Within r²SCAN + Landauer transport, the Σ11 (441)/(-2-25)[1-10] asymmetric tilt grain boundary in fcc Cu (remark: this method missed its lab check; a lower structure may exist; may depend on the cell's size; the boundary changed form in its last relaxation) is found to have an ASR (area-specific resistance) of 0.163 fΩ m², a mean reflection coefficient for electrons arriving from the (441) grain of 16.9 %, a mean reflection coefficient for electrons arriving from the (-2-25) grain of 14.7 % and an area-normalized Landauer conductance of 0.9675 ×10¹⁵ S/m². Within PBEsol + Landauer transport, the F-decorated interface (3.3 F/nm²) between the Al and Al2 terminations of θ-CuAl2(110) (bottom layer named first, in-plane close-packed directions parallel) (remark: the same calculation in r2SCAN missed its lab check on sharp joins of pure metals; an idealized interface) is found to have an ASR (area-specific resistance) of 0.320 fΩ m², an average electron reflection coefficient of 22.8 % and an area-normalized Landauer conductance of 0.7126 ×10¹⁵ S/m². Within LAK + Landauer transport, the asymmetric 90.0° tilt grain boundary about [110], (-1 1 0)/(0 0 -1) in bcc Mo (remark: the same calculation in r2SCAN missed its lab check) is found to have an ASR (area-specific resistance) of 1.29 fΩ m², a mean reflection coefficient for electrons arriving from the (-1 1 0) grain of 58.1 %, a mean reflection coefficient for electrons arriving from the (0 0 -1) grain of 61.4 % and an area-normalized Landauer conductance of 0.4639 ×10¹⁵ S/m². Within PBEsol + Landauer transport, the bcc Mo(110) / 4 atomic planes of bcc Ta(110) / hcp Ru(0001) junction (listed from the bottom up, matched at 5:5:6 surface cells, strained by up to 2.6%, each crystal's close-packed rows turned from the last one's by 0° then 19°) (remark: the same calculation in r2SCAN missed its lab check on sharp joins of pure metals; an idealized interface) is found to have an ASR (area-specific resistance) of 1.70 fΩ m², a mean electron reflectivity seen from the lower Mo of 64.2 %, a mean electron reflection probability for incidence from the upper Ru of 75.8 % and an area-normalized Landauer conductance of 0.4118 ×10¹⁵ S/m². the asymmetric 43.2° grain boundary (5 -8 4)/(-10 -2 1) (Σ35) in fcc Al was studied in PBEsol + Landauer transport (remark: the same calculation in r2SCAN missed its lab check; a lower structure may exist), where its ASR (area-specific resistance) equals 0.324 fΩ m², its mean reflection coefficient for electrons arriving from the (5 -8 4) grain equals 32.1 %, its mean reflection coefficient for electrons arriving from the (-10 -2 1) grain equals 33.7 % and its area-normalized Landauer conductance equals 1.014 ×10¹⁵ S/m². the Σ35 (513)[11-2] symmetric tilt grain boundary in fcc Au was studied in r²SCAN + Landauer transport (remark: this method missed its lab check), where its ASR (area-specific resistance) equals 0.193 fΩ m², its average electron reflection coefficient equals 14.6 % and its area-normalized Landauer conductance equals 0.7591 ×10¹⁵ S/m². Within PBEsol + Landauer transport, the Si-terminated fluorite CoSi2(111) / one sheet of h-BN / Si-terminated fluorite CoSi2(111) junction (listed from the bottom up, matched at 4:9:4 surface cells, close-packed rows parallel, the two leads twinned, taking the sheet's zigzag rows) (remark: the same calculation in r2SCAN missed its lab check on sharp joins of pure metals; an idealized interface) is found to have an ASR (area-specific resistance) of 28.8 fΩ m², an average electron reflection coefficient of 96.0 % and an area-normalized Landauer conductance of 0.03329 ×10¹⁵ S/m². the hcp Ru(0001) / B20 PdAl(001) junction (listed bottom to top, common cell with 15:4 surface unit cells, peak strain 1%, successive crystals' close-packed directions rotated 7°) was studied in r²SCAN + Landauer transport (remark: this method missed its lab check on sharp joins of pure metals; an idealized interface), where its ASR (area-specific resistance) equals 3.67 fΩ m², its mean electron reflectivity seen from the lower Ru equals 88.5 %, its averaged electron reflection probability from the overlying PdAl side equals 53.2 % and its area-normalized Landauer conductance equals 0.1931 ×10¹⁵ S/m².